Formula  Case  Functional  Remark  Result
the reaction Mo((CH3)3CN)2(N(CH3)2)2* + O* → Mo((CH3)3CN)2(CH3NCH2)(N(CH3)2)* + OH* on Mo(321)  -  r2SCAN+rVV10//rev-vdW-DF2  this method puts whole depositions too far uphill  ΔE_rxn (species adsorbed separately) -0.79 eV
clean Si(001)-2×1 treated in a periodic cell of four dimers  reaction Ge2H6(g) → GeH3* + GeH3* (dissociative adsorption; the two halves go to facing atoms of two dimer rows) at whichever two nearby dimer atoms give the lowest path (bare Si and bare Si), 1.18 nm² cell  RPBE//r2SCAN+rVV10  not checked against measurements; a state with two lone dangling bonds may have a lower, spin-polarized form; its electronic state is in doubt  reaction energy ΔE, separated reactants → product -1.23 eV